Calculated properties

PET-OMAD-S (machine-learned potential) gives Hf6GeSi [Pm-3] a formation energy of -0.31 eV per atom.
DFT-PBEsol predicts that InGa4Al2As7 [R3m] has a formation energy of -0.32 eV per atom.
DFT-r2SCAN predicts that HfRuGe [P-62m] has a formation energy of -0.80 eV per atom.
MACE-MPA-0 (machine-learned potential) predicts that Cu2HgGeSeTe3 [Cm, #8] has a formation energy of -0.17 eV per atom.
DFT-PBEsol gives Cu2CoTiSe4 (copper cobalt titanium selenide) [I-42m, #121] a formation energy of -0.35 eV per atom.
DFT-r2SCAN predicts that MgHg3Se3Te [P3m1, #156] has a formation energy of -0.51 eV per atom.
rev-vdW-DF2 predicts that AuInSe2 (gold indium selenide) [R-3m, #166] has a formation energy of -0.23 eV per atom.
DFT-PBEsol predicts that the Au-Pd-In-Sn compound AuPd2InSn4 [P-3m1, #164] has a formation energy of -0.33 eV per atom.
DFT (LDA) predicts that In5AlAs4Sb2 [P3m1, #156] (remark: doubtful: it includes the strain energy of another functional's geometry) has a formation energy of -0.16 eV per atom.
DFT-HSE06 gives InAl5As4Sb2 [P3m1, #156] (remark: doubtful: it includes the strain energy of another functional's geometry) a formation energy of -0.43 eV per atom.
DFT-r2SCAN gives SrCoInO6 [P-31c] (remark: doubtful: two programs disagree under PBEsol) a formation energy of -1.33 eV per atom.
GAM gives Cd2HgSe3 (cadmium mercury selenide) [Imm2, #44] a formation energy of -0.37 eV per atom.
r2SCAN+rVV10 gives Co4V2Si3Ge [Amm2, #38] a formation energy of -0.19 eV per atom.
DFT-PBEsol gives In4B3P7 [Imm2, #44] a formation energy of -0.02 eV per atom.
DFT (LDA) gives C7H7IO4 [P-1, #2] (remark: doubtful: it includes the strain energy of another functional's geometry) a formation energy of -0.60 eV per atom.
GAM gives Ag2SnSe2Te [Cmc2_1, #36] a formation energy of -0.20 eV per atom.